Relaxed structures from a DFT study of these cases:
- the reaction Ga(NH3)* + NH3(g) → Ga(NH3)2* at the added Ga atom (originally bonded to 6 F) on GaF3(01-12) with one added GaF3 unit
- the reaction Ga(NH3)2* + 3 F* → GaF3(NH3)2(g) at the added Ga atom (originally bonded to 6 F) on GaF3(01-12) with one added GaF3 unit
- the reaction Ga* + 3 F* → GaF3(g) at the added Ga atom (originally bonded to 6 F) on GaF3(01-12) with one added GaF3 unit
- the reaction Ga* + 3 F* + 2 NH3(g) → GaF3(NH3)2(g) at the added Ga atom (originally bonded to 6 F) on GaF3(01-12) with one added GaF3 unit
- the etch reaction GaF3(s) + 2 NH3(g) → GaF3(NH3)2(g) of bulk GaF3 (R-3c)
- the added Ga atom (originally bonded to 6 F) carrying 1 NH3 on GaF3(01-12) with one added GaF3 unit
- the added Ga atom (originally bonded to 6 F) carrying 2 NH3 on GaF3(01-12) with one added GaF3 unit

They can include metastable forms and reference structures, such as a clean host or a free molecule. Learned potentials proposed many of the starting structures, and made any amorphous part.

A slab (F147Ga49H6N2), relaxed in r2SCAN+rVV10 with the first 56 atoms held:
204
Lattice="14.2072 0 0 0.9766 14.1736 0 0 0 32.5" pbc="T T F"
F 6.819 0.623 6
F 13.922 0.623 6
F 3.511 4.167 6.001
F 10.614 4.166 6
F 7.306 7.71 6
F 14.411 7.71 6.001
F 3.999 11.253 6.001
F 11.103 11.253 6
F 2.131 0.551 7.268
F 9.235 0.551 7.268
F 4.355 1.89 7.332
F 11.459 1.89 7.331
F 5.927 4.095 7.269
F 13.031 4.095 7.268
F 1.047 5.433 7.332
F 8.151 5.433 7.331
F 2.62 7.638 7.269
F 9.723 7.638 7.268
F 4.843 8.977 7.332
F 11.947 8.977 7.331
F 6.415 11.182 7.269
F 13.519 11.181 7.269
F 1.536 12.52 7.332
F 8.639 12.52 7.331
Ga 0.254 0.226 7.605
Ga 7.357 0.226 7.605
Ga 4.05 3.77 7.606
Ga 11.153 3.77 7.605
Ga 0.742 7.313 7.606
Ga 7.846 7.313 7.605
Ga 4.538 10.857 7.606
Ga 11.642 10.857 7.605
Ga 3.792 0.278 8.02
Ga 10.896 0.278 8.02
Ga 0.484 3.821 8.02
Ga 7.588 3.821 8.02
Ga 4.28 7.365 8.02
Ga 11.384 7.365 8.02
Ga 0.973 10.908 8.02
Ga 8.076 10.908 8.02
F 7.137 2.047 8.249
F 14.241 2.047 8.249
F 2.252 3.317 8.225
F 9.355 3.317 8.225
F 3.829 5.591 8.25
F 10.933 5.591 8.249
F 6.048 6.86 8.226
F 13.151 6.86 8.225
F 7.626 9.134 8.249
F 14.729 9.134 8.25
F 2.74 10.403 8.226
F 9.844 10.403 8.225
F 4.318 12.678 8.249
F 11.421 12.678 8.249
F 6.536 13.947 8.225
F 13.639 13.947 8.225
F 4.569 3.446 9.467
F 11.671 3.433 9.457
F 1.236 7.012 9.499
F 8.368 6.99 9.46
F 5.081 10.534 9.455
F 12.132 10.568 9.51
F 1.76 14.069 9.46
F 8.853 14.082 9.47
F 3.417 0.883 9.71
F 10.522 0.858 9.717
F 7.206 4.42 9.71
F 14.316 4.412 9.71
F 3.914 7.974 9.706
F 11.011 7.978 9.7
F 7.728 11.512 9.717
F 14.791 11.533 9.691
F 11.902 5.774 10.836
F 6.26 7.983 10.842
F 2.965 11.522 10.802
F 5.769 0.894 10.864
F 12.874 0.87 10.853
F 1.012 2.232 10.863
F 8.11 2.247 10.884
F 2.458 4.421 10.863
F 9.553 4.423 10.851
F 4.823 5.785 10.868
F 13.374 7.975 10.917
F 1.518 9.31 10.881
F 8.607 9.338 10.878
F 10.07 11.536 10.945
F 5.303 12.883 10.869
F 12.407 12.861 10.94
Ga 0.47 0.461 11.205
Ga 7.573 0.468 11.223
Ga 4.262 4.018 11.217
Ga 11.362 4.004 11.203
Ga 8.058 7.561 11.209
Ga 4.761 11.102 11.198
Ga 0.965 7.546 11.302
Ga 11.869 11.086 11.322
Ga 11.612 7.548 11.448
Ga 1.218 11.094 11.413
Ga 4.027 0.482 11.476
Ga 11.129 0.466 11.49
Ga 0.713 4.004 11.48
Ga 7.813 4.023 11.48
Ga 4.521 7.563 11.472
Ga 8.32 11.11 11.495
F 2.22 0.058 11.831
F 9.315 0.06 11.846
F 3.735 2.306 11.845
F 10.828 2.297 11.828
F 6.007 3.603 11.838
F 13.106 3.581 11.814
F 0.409 5.819 11.843
F 7.52 5.852 11.836
F 2.733 7.103 11.812
F 9.798 7.126 11.803
F 4.231 9.399 11.828
F 11.305 9.359 11.843
F 13.648 10.642 11.813
F 6.503 10.698 11.831
F 0.945 12.918 11.836
F 8.007 12.94 11.85
F 0.089 1.096 12.977
F 7.198 1.11 12.996
F 10.972 4.631 12.968
F 3.89 4.656 12.991
F 7.678 8.201 12.978
F 4.382 11.763 12.967
F 0.695 8.124 13.106
F 1.866 10.764 13.134
F 11.601 11.644 13.123
F 4.56 0.148 13.242
F 11.683 0.166 13.242
F 1.244 3.609 13.226
F 8.328 3.693 13.247
F 12.126 7.127 13.181
F 5.086 7.225 13.218
F 8.846 10.761 13.253
F 1.55 5.911 14.342
F 13.951 11.748 14.309
F 2.477 1.06 14.445
F 13.356 4.571 14.4
F 10.04 8.104 14.409
F 3.016 8.197 14.351
F 12.418 9.462 14.363
F 5.354 9.568 14.448
F 9.578 1.054 14.47
F 11.966 2.441 14.477
F 4.831 2.471 14.511
F 6.244 4.589 14.505
F 8.612 5.997 14.496
F 6.787 11.684 14.451
F 2.079 13.116 14.524
F 9.144 13.088 14.506
Ga 4.991 11.359 14.638
Ga 7.781 0.708 14.68
Ga 0.673 0.764 14.666
Ga 11.562 4.233 14.652
Ga 4.438 4.281 14.691
Ga 8.233 7.796 14.668
Ga 1.26 7.697 14.882
Ga 12.194 11.252 14.906
Ga 1.481 11.351 14.877
Ga 11.846 7.748 14.977
Ga 4.28 0.703 15.09
Ga 11.383 0.675 15.096
Ga 8.06 4.226 15.108
Ga 0.953 4.263 15.066
Ga 4.729 7.81 15.061
Ga 8.608 11.31 15.107
F 13.654 7.34 15.316
F 6.127 0.268 15.379
F 13.27 0.254 15.387
F 7.605 2.38 15.447
F 2.811 3.82 15.411
F 9.916 3.786 15.359
F 11.384 5.904 15.407
F 4.278 5.973 15.435
F 6.581 7.368 15.376
F 0.946 9.601 15.37
F 3.307 10.934 15.359
F 10.424 10.867 15.401
F 4.805 13.009 15.432
F 11.921 13.035 15.413
F 0.516 2.408 15.455
F 8.112 9.454 15.451
F 1.738 7.463 16.593
F 11.456 8.246 16.64
F 12.953 10.805 16.583
F 1.118 11.797 16.643
F 3.888 1.195 16.716
F 11.071 1.269 16.705
F 0.509 4.797 16.668
F 7.731 4.784 16.726
F 4.435 8.468 16.672
F 8.178 11.848 16.71
H 2.559 9.047 17.485
H 12.84 8.444 17.572
H 14.393 7.842 17.651
Ga 14.498 10.377 17.708
H 2.847 10.599 17.947
N 13.766 8.567 18.016
N 2.213 9.815 18.073
H 13.649 8.427 19.015
H 2.309 9.518 19.04
F 14.137 11.243 19.182

A slab (F147Ga49H6N2), relaxed in r2SCAN+rVV10 with the first 56 atoms held:
204
Lattice="14.2072 0 0 0.9766 14.1736 0 0 0 32.5" pbc="T T F"
F 6.819 0.623 6
F 13.922 0.623 6
F 3.511 4.167 6.001
F 10.614 4.166 6
F 7.306 7.71 6
F 14.411 7.71 6.001
F 3.999 11.253 6.001
F 11.103 11.253 6
F 2.131 0.551 7.268
F 9.235 0.551 7.268
F 4.355 1.89 7.332
F 11.459 1.89 7.331
F 5.927 4.095 7.269
F 13.031 4.095 7.268
F 1.047 5.433 7.332
F 8.151 5.433 7.331
F 2.62 7.638 7.269
F 9.723 7.638 7.268
F 4.843 8.977 7.332
F 11.947 8.977 7.331
F 6.415 11.182 7.269
F 13.519 11.181 7.269
F 1.536 12.52 7.332
F 8.639 12.52 7.331
Ga 0.254 0.226 7.605
Ga 7.357 0.226 7.605
Ga 4.05 3.77 7.606
Ga 11.153 3.77 7.605
Ga 0.742 7.313 7.606
Ga 7.846 7.313 7.605
Ga 4.538 10.857 7.606
Ga 11.642 10.857 7.605
Ga 3.792 0.278 8.02
Ga 10.896 0.278 8.02
Ga 0.484 3.821 8.02
Ga 7.588 3.821 8.02
Ga 4.28 7.365 8.02
Ga 11.384 7.365 8.02
Ga 0.973 10.908 8.02
Ga 8.076 10.908 8.02
F 7.137 2.047 8.249
F 14.241 2.047 8.249
F 2.252 3.317 8.225
F 9.355 3.317 8.225
F 3.829 5.591 8.25
F 10.933 5.591 8.249
F 6.048 6.86 8.226
F 13.151 6.86 8.225
F 7.626 9.134 8.249
F 14.729 9.134 8.25
F 2.74 10.403 8.226
F 9.844 10.403 8.225
F 4.318 12.678 8.249
F 11.421 12.678 8.249
F 6.536 13.947 8.225
F 13.639 13.947 8.225
F 4.572 3.447 9.467
F 11.671 3.429 9.456
F 1.24 7.013 9.497
F 8.373 6.986 9.46
F 5.076 10.536 9.458
F 12.13 10.567 9.511
F 1.755 14.075 9.461
F 8.853 14.082 9.471
F 3.419 0.884 9.71
F 10.52 0.859 9.718
F 7.208 4.422 9.71
F 14.311 4.415 9.708
F 3.921 7.969 9.71
F 10.994 7.99 9.689
F 7.728 11.516 9.714
F 14.8 11.516 9.701
F 11.895 5.772 10.817
F 6.268 7.98 10.849
F 2.962 11.524 10.818
F 5.768 0.896 10.867
F 12.866 0.883 10.857
F 1.008 2.238 10.859
F 8.111 2.247 10.883
F 2.46 4.423 10.859
F 9.556 4.424 10.853
F 4.83 5.782 10.871
F 13.374 7.973 10.902
F 1.519 9.314 10.901
F 8.61 9.335 10.871
F 10.069 11.532 10.945
F 5.303 12.885 10.869
F 12.401 12.863 10.941
Ga 0.464 0.465 11.209
Ga 7.57 0.468 11.224
Ga 4.263 4.018 11.217
Ga 11.362 4.001 11.2
Ga 8.064 7.559 11.206
Ga 4.757 11.103 11.205
Ga 0.972 7.547 11.299
Ga 11.868 11.087 11.321
Ga 11.615 7.549 11.414
Ga 1.217 11.1 11.445
Ga 4.024 0.48 11.479
Ga 11.127 0.467 11.493
Ga 0.714 4.007 11.474
Ga 7.813 4.021 11.479
Ga 4.526 7.561 11.48
Ga 8.316 11.108 11.49
F 2.215 0.065 11.832
F 9.314 0.064 11.848
F 3.733 2.309 11.842
F 10.827 2.301 11.836
F 6.009 3.603 11.841
F 13.103 3.591 11.818
F 0.408 5.82 11.836
F 7.531 5.85 11.839
F 2.738 7.095 11.811
F 9.808 7.133 11.812
F 4.232 9.394 11.83
F 11.306 9.351 11.839
F 13.639 10.645 11.821
F 6.505 10.69 11.821
F 0.919 12.932 11.823
F 8.007 12.939 11.849
F 0.086 1.117 12.975
F 7.201 1.113 12.998
F 10.973 4.645 12.971
F 3.888 4.652 12.993
F 7.712 8.202 12.981
F 4.403 11.76 12.968
F 12.127 7.083 13.146
F 0.685 8.097 13.099
F 11.586 11.64 13.123
F 4.559 0.161 13.244
F 1.245 3.626 13.224
F 8.342 3.686 13.245
F 5.107 7.216 13.218
F 1.83 10.805 13.169
F 8.832 10.752 13.247
F 11.67 0.156 13.251
F 3.041 8.174 14.334
F 12.388 9.434 14.305
F 13.35 4.582 14.403
F 1.534 5.923 14.378
F 5.389 9.552 14.437
F 13.911 11.721 14.382
F 2.067 13.121 14.439
F 9.576 1.04 14.493
F 2.474 1.074 14.46
F 11.955 2.437 14.484
F 4.826 2.474 14.52
F 6.251 4.583 14.499
F 8.633 5.989 14.472
F 10.062 8.077 14.538
F 6.778 11.686 14.46
F 9.135 13.081 14.496
Ga 11.563 4.227 14.644
Ga 0.672 0.742 14.66
Ga 7.775 0.701 14.683
Ga 4.436 4.277 14.693
Ga 8.221 7.779 14.676
Ga 4.979 11.339 14.653
Ga 1.296 7.738 14.881
Ga 11.882 7.727 14.899
Ga 12.167 11.234 14.904
Ga 1.474 11.362 14.975
Ga 4.27 0.693 15.101
Ga 11.383 0.651 15.109
Ga 8.058 4.224 15.096
Ga 0.953 4.256 15.062
Ga 4.747 7.81 15.071
Ga 8.582 11.307 15.098
F 13.657 7.35 15.32
F 0.935 9.576 15.293
F 3.325 10.891 15.333
F 6.126 0.271 15.386
F 13.263 0.255 15.386
F 0.504 2.409 15.437
F 7.613 2.382 15.446
F 2.798 3.828 15.421
F 9.93 3.814 15.375
F 11.428 5.924 15.446
F 4.284 5.959 15.433
F 6.595 7.32 15.381
F 8.099 9.44 15.446
F 10.394 10.832 15.37
F 4.799 13.012 15.422
F 11.907 13.011 15.449
F 1.689 7.471 16.617
F 12.783 10.608 16.596
F 3.899 1.217 16.722
F 11.076 1.265 16.714
F 0.464 4.795 16.668
F 7.769 4.797 16.717
F 11.645 8.322 16.652
F 4.476 8.438 16.678
F 8.195 11.842 16.712
F 1.234 11.913 16.651
H 14.365 6.839 17.617
H 1.355 9.025 17.7
H 0.865 10.611 17.664
Ga 13.031 9.084 17.789
H 12.782 6.505 17.866
N 13.529 7.138 18.135
N 0.685 9.691 18.1
H 13.699 6.988 19.125
H 0.859 9.774 19.098
F 12.144 9.504 19.229

A slab (F147Ga49H6N2), relaxed in r2SCAN+rVV10 with the first 56 atoms held:
204
Lattice="14.2072 0 0 0.9766 14.1736 0 0 0 32.5" pbc="T T F"
F 6.819 0.623 6
F 13.922 0.623 6
F 3.511 4.167 6.001
F 10.614 4.166 6
F 7.306 7.71 6
F 14.411 7.71 6.001
F 3.999 11.253 6.001
F 11.103 11.253 6
F 2.131 0.551 7.268
F 9.235 0.551 7.268
F 4.355 1.89 7.332
F 11.459 1.89 7.331
F 5.927 4.095 7.269
F 13.031 4.095 7.268
F 1.047 5.433 7.332
F 8.151 5.433 7.331
F 2.62 7.638 7.269
F 9.723 7.638 7.268
F 4.843 8.977 7.332
F 11.947 8.977 7.331
F 6.415 11.182 7.269
F 13.519 11.181 7.269
F 1.536 12.52 7.332
F 8.639 12.52 7.331
Ga 0.254 0.226 7.605
Ga 7.357 0.226 7.605
Ga 4.05 3.77 7.606
Ga 11.153 3.77 7.605
Ga 0.742 7.313 7.606
Ga 7.846 7.313 7.605
Ga 4.538 10.857 7.606
Ga 11.642 10.857 7.605
Ga 3.792 0.278 8.02
Ga 10.896 0.278 8.02
Ga 0.484 3.821 8.02
Ga 7.588 3.821 8.02
Ga 4.28 7.365 8.02
Ga 11.384 7.365 8.02
Ga 0.973 10.908 8.02
Ga 8.076 10.908 8.02
F 7.137 2.047 8.249
F 14.241 2.047 8.249
F 2.252 3.317 8.225
F 9.355 3.317 8.225
F 3.829 5.591 8.25
F 10.933 5.591 8.249
F 6.048 6.86 8.226
F 13.151 6.86 8.225
F 7.626 9.134 8.249
F 14.729 9.134 8.25
F 2.74 10.403 8.226
F 9.844 10.403 8.225
F 4.318 12.678 8.249
F 11.421 12.678 8.249
F 6.536 13.947 8.225
F 13.639 13.947 8.225
F 4.571 3.446 9.467
F 11.666 3.435 9.46
F 1.235 7.02 9.505
F 8.373 6.988 9.461
F 5.075 10.539 9.463
F 12.146 10.552 9.487
F 1.755 14.074 9.46
F 8.853 14.079 9.468
F 3.417 0.882 9.709
F 10.512 0.87 9.711
F 7.212 4.422 9.711
F 14.315 4.406 9.712
F 3.924 7.971 9.709
F 10.999 7.986 9.692
F 7.716 11.519 9.711
F 14.813 11.504 9.709
F 12.866 0.885 10.848
F 11.894 5.773 10.828
F 2.968 11.527 10.839
F 5.767 0.892 10.862
F 1.01 2.232 10.872
F 8.11 2.246 10.886
F 2.458 4.418 10.863
F 9.554 4.428 10.862
F 4.832 5.78 10.867
F 6.269 7.983 10.855
F 13.375 7.977 10.911
F 1.519 9.313 10.927
F 8.609 9.339 10.87
F 10.062 11.526 10.915
F 5.305 12.882 10.872
F 12.399 12.868 10.904
Ga 0.463 0.461 11.21
Ga 7.569 0.47 11.219
Ga 4.262 4.018 11.218
Ga 11.362 4.004 11.21
Ga 8.065 7.559 11.206
Ga 4.76 11.101 11.214
Ga 0.971 7.542 11.318
Ga 11.872 11.088 11.269
Ga 11.618 7.552 11.425
Ga 4.021 0.478 11.478
Ga 11.125 0.471 11.477
Ga 0.713 4.003 11.485
Ga 7.813 4.022 11.482
Ga 4.524 7.558 11.479
Ga 1.223 11.098 11.467
Ga 8.314 11.111 11.478
F 2.215 0.054 11.83
F 9.312 0.058 11.837
F 3.736 2.306 11.842
F 10.821 2.301 11.833
F 6.01 3.601 11.838
F 13.101 3.582 11.821
F 0.403 5.812 11.839
F 7.53 5.853 11.842
F 2.742 7.087 11.81
F 9.807 7.14 11.813
F 4.232 9.393 11.831
F 11.306 9.364 11.824
F 6.509 10.697 11.835
F 13.631 10.655 11.819
F 0.915 12.931 11.824
F 8.012 12.94 11.853
F 0.078 1.089 12.982
F 7.186 1.102 12.997
F 10.973 4.633 12.985
F 3.89 4.652 12.992
F 7.728 8.213 12.983
F 11.557 11.675 13.049
F 4.448 11.763 12.992
F 0.69 8.065 13.115
F 4.565 0.157 13.24
F 11.667 0.175 13.232
F 1.234 3.625 13.237
F 8.334 3.674 13.249
F 12.116 7.096 13.157
F 5.103 7.211 13.216
F 1.85 10.838 13.19
F 8.781 10.782 13.259
F 12.409 9.438 14.291
F 13.933 11.783 14.321
F 2.459 1.063 14.428
F 9.546 1.051 14.447
F 13.34 4.583 14.415
F 1.541 5.918 14.415
F 8.65 5.979 14.447
F 3.031 8.164 14.369
F 5.384 9.552 14.391
F 11.929 2.449 14.54
F 4.828 2.468 14.516
F 6.249 4.576 14.491
F 10.077 8.085 14.559
F 2.058 13.109 14.565
F 9.094 13.076 14.593
Ga 0.652 0.73 14.675
Ga 7.751 0.718 14.686
Ga 4.433 4.276 14.695
Ga 11.558 4.258 14.676
Ga 8.24 7.762 14.668
Ga 4.953 11.317 14.69
F 6.784 11.656 14.74
Ga 12.189 11.272 14.77
Ga 1.274 7.725 14.934
Ga 11.906 7.737 14.931
Ga 1.45 11.331 15.028
Ga 4.24 0.699 15.086
Ga 11.35 0.668 15.088
Ga 8.055 4.231 15.096
Ga 0.95 4.25 15.085
Ga 4.747 7.806 15.066
Ga 8.613 11.272 15.127
F 0.856 9.572 15.23
F 13.639 7.311 15.34
F 10.431 10.784 15.278
F 6.106 0.28 15.399
F 13.219 0.259 15.388
F 0.498 2.383 15.442
F 2.808 3.806 15.414
F 9.919 3.817 15.389
F 4.292 5.959 15.441
F 11.386 5.954 15.446
F 6.609 7.31 15.353
F 3.31 10.867 15.371
F 4.768 13.014 15.408
F 11.837 13.025 15.355
F 7.608 2.387 15.467
F 8.121 9.419 15.472
F 12.744 10.811 16.49
F 3.873 1.201 16.715
F 10.971 1.151 16.727
F 0.48 4.714 16.697
F 7.748 4.826 16.706
F 1.645 7.571 16.668
F 11.613 8.386 16.685
F 4.574 8.477 16.667
F 1.166 11.75 16.732
F 8.585 11.662 16.86
H 14.755 8.667 17.581
H 14.774 10.306 17.735
H 10.192 11.002 17.744
Ga 12.365 9.556 17.956
N 14.327 9.455 18.104
N 10.972 10.937 18.413
H 11.358 11.877 18.463
H 14.595 9.323 19.075
H 10.577 10.704 19.32
F 11.996 8.623 19.416

A slab (F147Ga49H6N2), relaxed in r2SCAN+rVV10 with the first 56 atoms held:
204
Lattice="14.2072 0 0 0.9766 14.1736 0 0 0 32.5" pbc="T T F"
F 6.819 0.623 6
F 13.922 0.623 6
F 3.511 4.167 6.001
F 10.614 4.166 6
F 7.306 7.71 6
F 14.411 7.71 6.001
F 3.999 11.253 6.001
F 11.103 11.253 6
F 2.131 0.551 7.268
F 9.235 0.551 7.268
F 4.355 1.89 7.332
F 11.459 1.89 7.331
F 5.927 4.095 7.269
F 13.031 4.095 7.268
F 1.047 5.433 7.332
F 8.151 5.433 7.331
F 2.62 7.638 7.269
F 9.723 7.638 7.268
F 4.843 8.977 7.332
F 11.947 8.977 7.331
F 6.415 11.182 7.269
F 13.519 11.181 7.269
F 1.536 12.52 7.332
F 8.639 12.52 7.331
Ga 0.254 0.226 7.605
Ga 7.357 0.226 7.605
Ga 4.05 3.77 7.606
Ga 11.153 3.77 7.605
Ga 0.742 7.313 7.606
Ga 7.846 7.313 7.605
Ga 4.538 10.857 7.606
Ga 11.642 10.857 7.605
Ga 3.792 0.278 8.02
Ga 10.896 0.278 8.02
Ga 0.484 3.821 8.02
Ga 7.588 3.821 8.02
Ga 4.28 7.365 8.02
Ga 11.384 7.365 8.02
Ga 0.973 10.908 8.02
Ga 8.076 10.908 8.02
F 7.137 2.047 8.249
F 14.241 2.047 8.249
F 2.252 3.317 8.225
F 9.355 3.317 8.225
F 3.829 5.591 8.25
F 10.933 5.591 8.249
F 6.048 6.86 8.226
F 13.151 6.86 8.225
F 7.626 9.134 8.249
F 14.729 9.134 8.25
F 2.74 10.403 8.226
F 9.844 10.403 8.225
F 4.318 12.678 8.249
F 11.421 12.678 8.249
F 6.536 13.947 8.225
F 13.639 13.947 8.225
F 4.57 3.445 9.466
F 11.674 3.437 9.456
F 1.25 7.004 9.488
F 8.371 6.987 9.46
F 5.075 10.529 9.455
F 12.129 10.57 9.514
F 1.758 14.072 9.461
F 8.851 14.082 9.468
F 3.415 0.885 9.708
F 10.518 0.862 9.714
F 7.204 4.423 9.708
F 14.318 4.418 9.71
F 3.907 7.976 9.705
F 11.012 7.969 9.705
F 7.724 11.516 9.713
F 14.81 11.512 9.706
F 12.872 0.879 10.847
F 9.554 4.431 10.848
F 11.907 5.777 10.844
F 6.263 7.978 10.843
F 2.96 11.514 10.826
F 5.763 0.895 10.858
F 1.012 2.236 10.867
F 8.107 2.249 10.877
F 2.46 4.423 10.862
F 4.818 5.784 10.864
F 13.376 7.969 10.903
F 1.527 9.312 10.894
F 8.605 9.335 10.871
F 10.07 11.534 10.946
F 5.3 12.882 10.863
F 12.402 12.862 10.94
Ga 0.464 0.461 11.209
Ga 7.568 0.47 11.22
Ga 4.262 4.014 11.215
Ga 11.362 4.007 11.202
Ga 8.066 7.559 11.207
Ga 4.758 11.101 11.196
Ga 0.969 7.547 11.272
Ga 11.87 11.087 11.331
Ga 4.023 0.479 11.474
Ga 11.125 0.469 11.483
Ga 0.714 4.006 11.478
Ga 7.815 4.023 11.475
Ga 11.618 7.549 11.459
Ga 4.522 7.562 11.46
Ga 1.218 11.094 11.46
Ga 8.317 11.111 11.486
F 2.217 0.058 11.827
F 9.31 0.065 11.84
F 3.734 2.306 11.845
F 10.824 2.304 11.819
F 6.006 3.606 11.836
F 13.109 3.589 11.819
F 0.423 5.825 11.845
F 7.522 5.852 11.833
F 2.733 7.113 11.823
F 9.803 7.13 11.82
F 4.236 9.391 11.837
F 11.307 9.355 11.848
F 13.645 10.635 11.821
F 6.499 10.691 11.817
F 0.933 12.924 11.838
F 8.001 12.941 11.844
F 0.096 1.103 12.98
F 7.181 1.119 12.986
F 10.976 4.639 12.966
F 3.891 4.658 12.991
F 7.687 8.194 12.98
F 4.38 11.756 12.959
F 0.676 8.136 13.071
F 11.607 11.628 13.131
F 4.551 0.142 13.239
F 11.687 0.185 13.225
F 1.256 3.631 13.229
F 8.333 3.687 13.24
F 12.135 7.136 13.199
F 5.089 7.21 13.21
F 1.822 10.776 13.199
F 8.824 10.755 13.239
F 9.557 1.094 14.436
F 13.369 4.574 14.409
F 1.567 5.932 14.389
F 3.022 8.153 14.419
F 12.417 9.448 14.403
F 6.768 11.68 14.417
F 13.943 11.739 14.369
F 2.469 1.053 14.454
F 11.969 2.449 14.456
F 4.828 2.459 14.506
F 6.248 4.584 14.488
F 8.628 5.992 14.47
F 10.059 8.104 14.487
F 5.371 9.537 14.463
F 2.071 13.101 14.524
F 9.116 13.097 14.501
Ga 11.566 4.233 14.647
Ga 4.98 11.345 14.627
Ga 0.662 0.73 14.671
Ga 7.771 0.72 14.67
Ga 4.446 4.263 14.683
Ga 8.251 7.789 14.667
Ga 1.235 7.72 14.811
Ga 12.158 11.273 14.944
Ga 11.872 7.749 15.012
Ga 4.778 7.778 15.04
Ga 1.442 11.343 15.004
Ga 4.267 0.686 15.092
Ga 11.361 0.691 15.08
Ga 0.955 4.24 15.068
Ga 8.067 4.227 15.098
Ga 8.574 11.314 15.092
F 13.699 7.315 15.344
F 3.341 10.866 15.342
F 11.817 13.093 15.34
F 6.12 0.274 15.375
F 13.244 0.257 15.385
F 0.514 2.394 15.449
F 2.816 3.818 15.409
F 9.919 3.791 15.358
F 11.402 5.898 15.407
F 4.293 5.957 15.438
F 6.604 7.329 15.377
F 8.072 9.446 15.435
F 0.991 9.515 15.399
F 10.359 10.849 15.358
F 4.801 12.996 15.431
F 7.593 2.389 15.45
F 12.767 10.959 16.601
F 3.891 1.19 16.718
F 11.051 1.316 16.681
F 0.548 4.805 16.672
F 7.73 4.812 16.707
F 1.733 7.403 16.656
F 11.579 8.143 16.722
F 4.494 8.387 16.692
F 1.339 11.76 16.739
F 8.117 11.831 16.698
H 3.435 9.435 17.529
H 13.542 9.884 17.539
H 13.025 8.364 17.663
H 2.277 10.657 17.66
Ga 1.318 8.384 18.148
N 13.71 9.013 18.091
N 2.648 9.794 18.096
H 13.374 9.186 19.036
H 3.001 10.006 19.024
F 1.562 7.464 19.598
